Formula	Space group	System	observed	Theory	Remark	Result
RhPd2	P-3m1	V_Pd×, supercell of 27 atoms	-	r2SCAN meta-GGA	-	density of states N(E) averaged over approximately EF ± 0.4 eV 1.602 states/eV per atom
infinite-layer CaCuO2	-	-	-	r2SCAN meta-GGA	-	density of states N(E) averaged over approximately EF ± 0.4 eV 0.168 states/eV per atom
NiCo2Ge2	P3m1	B_i×, supercell of 30 atoms	-	optB88-vdW	-	density of states N(E) averaged over approximately EF ± 0.4 eV 0.775 states/eV per atom
Hf2TiCN2	Imm2	B_i×, supercell of 30 atoms	-	DFT (PBEsol)	-	density of states N(E) averaged over approximately EF ± 0.4 eV 0.311 states/eV per atom
In2MnFeO6	P-6m2	-	-	DFT (PBE)	doubtful	density of states N(E) averaged over approximately EF ± 0.4 eV 0.210 states/eV per atom
CoNi3Si8	C2/m	-	-	DFT (PBE)	-	density of states N(E) averaged over approximately EF ± 0.4 eV 0.227 states/eV per atom
Li	Im-3m	-	-	PW91	-	density of states N(E) averaged over approximately EF ± 0.4 eV 0.477 states/eV per atom
WGeSi	I4mm	V_Si×, supercell of 27 atoms	-	PW91	-	density of states N(E) averaged over approximately EF ± 0.4 eV 0.354 states/eV per atom
ZrHf3Al2N2	P3m1	Ga_Al (next to 6 Al and 6 Hf), with 25% gallium	-	DFT (PBEsol)	-	density of states N(E) averaged over approximately EF ± 0.4 eV 0.337 states/eV per atom
NbMoSe4	P-6m2	-	-	DFT (PBEsol)	doubtful	density of states N(E) averaged over approximately EF ± 0.4 eV 0.397 states/eV per atom
TiMoTe4	C2/m	-	-	rev-vdW-DF2	-	density of states N(E) averaged over approximately EF ± 0.4 eV 0.723 states/eV per atom
BaCdSnH2	P3m1	V_Sn×, supercell of 40 atoms	-	PBE+D3	-	density of states N(E) averaged over approximately EF ± 0.4 eV 0.101 states/eV per atom
Ge3C	P-4m2	Ga substituting for Ge (site 2 of 4), 16.7% Ga	-	LAK	-	density of states N(E) averaged over approximately EF ± 0.4 eV 0.132 states/eV per atom
Mo3ReS8	Pmm2	Cl_S (site 4 of 4), with 12.5% chlorine	-	r2SCAN meta-GGA	doubtful: the average over energy may be far from the value at the Fermi level itself, and can even change the other way	density of states N(E) averaged over approximately EF ± 0.4 eV 0.421 states/eV per atom
Li7Sn2	Cmmm	V_Li× (site 1 of 6), supercell of 36 atoms	-	DFT (PBE)	-	density of states N(E) averaged over approximately EF ± 0.4 eV 0.191 states/eV per atom
Co2Ni4P3	Amm2	-	-	DFT (PBE)	-	density of states N(E) averaged over approximately EF ± 0.4 eV 0.426 states/eV per atom
Hf4C3N	Pm-3m	-	-	DFT (PBE)	-	density of states N(E) averaged over approximately EF ± 0.4 eV 0.178 states/eV per atom; isotropic shear modulus μ (Hill approximation) 191.0 GPa; VRH Young's modulus 454.1 GPa; excess enthalpy over a mechanical mixture of Fm-3m HfN and Fm-3m HfC -58.58 meV per atom; isotropic Poisson ratio (VRH) 0.189; longitudinal sound velocity vl (polycrystalline) 6.234 km/s
CoNi3B2	Fmm2	Cu_Ni (next to 4 B, 3 Co and 8 Ni), with 8.33% copper	-	DFT (PBEsol)	-	density of states N(E) averaged over approximately EF ± 0.4 eV 0.764 states/eV per atom; spin polarization near EF -5.07 %; max. atomic spin moment ms 0.368 μ_B
pentatitanium trisilicide	P63/mcm	Ge_Si, with 16.7% germanium	-	DFT (PBEsol)	-	density of states N(E) averaged over approximately EF ± 0.4 eV 0.697 states/eV per atom
TaMoCN	P-6m2	-	-	rSCAN	-	density of states N(E) averaged over approximately EF ± 0.4 eV 0.414 states/eV per atom
ordered Sn0.25Si0.25Ge0.5	R3m	In_Si, sublattice concentration 1/7	-	DFT-LDA	doubtful	density of states N(E) averaged over approximately EF ± 0.4 eV 0.129 states/eV per atom
Sn2Si6C7Ge	P3m1	V_Si× (site 1 of 6), supercell of 48 atoms	-	r2SCAN meta-GGA	-	density of states N(E) averaged over approximately EF ± 0.4 eV 0.172 states/eV per atom
rock-salt TiN	Fm-3m	neutral Ti vacancy, 32-atom cell	-	DFT (PBE)	doubtful: the k-mesh, or the interpolation on it, may be too coarse	density of states N(E) averaged over approximately EF ± 0.4 eV 0.411 states/eV per atom
Cs2CrS2	Ibam	-	-	DFT (PBEsol)	-	density of states N(E) averaged over approximately EF ± 0.4 eV 0.459 states/eV per atom; spin polarization near EF 98.38 %; max. atomic spin moment ms 3.139 μ_B
Al6AsNSb4	P3m1	-	-	LAK	-	density of states N(E) averaged over approximately EF ± 0.4 eV 0.089 states/eV per atom
bcc iron	Im-3m	-	ordered moment = 2.2 μB (for Fe, polarized neutron diffraction), shear modulus = 81.4 GPa (293 K), Young's modulus = 197 GPa (298 K), C11 = 228 GPa (bcc, single crystal, 298 K)	DFT-LDA	-	density of states N(E) averaged over approximately EF ± 0.4 eV 1.021 states/eV per atom; spin polarization near EF 32.30 %; max. atomic spin moment ms 2.079 μ_B; isotropic shear modulus μ (Hill approximation) 108.9 GPa; VRH Young's modulus 284.4 GPa; elastic constant C11 351.8 GPa
ordered TaSi0.5Ge0.5	Imm2	V_Ge×, supercell of 32 atoms	-	vdW-DF-C09	-	density of states N(E) averaged over approximately EF ± 0.4 eV 0.503 states/eV per atom
Ta5V	P2/m	-	-	rSCAN	-	density of states N(E) averaged over approximately EF ± 0.4 eV 1.308 states/eV per atom
Fe2Co3Mn3	Pmmm	-	-	DFT (PBE)	doubtful	density of states N(E) averaged over approximately EF ± 0.4 eV 1.323 states/eV per atom; spin polarization near EF 16.13 %; max. atomic spin moment ms 2.311 μ_B
WVN2	P63/mmc	-	-	DFT (PBEsol)	-	density of states N(E) averaged over approximately EF ± 0.4 eV 0.297 states/eV per atom
HfTiV2O8	P1	-	-	r2SCAN meta-GGA	-	density of states N(E) averaged over approximately EF ± 0.4 eV 0.258 states/eV per atom; spin polarization near EF 99.82 %; max. atomic spin moment ms 0.810 μ_B
Ti2TaNbO8	Immm	-	-	DFT (PBE)	doubtful	density of states N(E) averaged over approximately EF ± 0.4 eV 0.463 states/eV per atom; spin polarization near EF 32.89 %